First-principles data

Ga₂Pt₃ (space group No. 194); DFT (r2SCAN); formation energy -0.63 eV per atom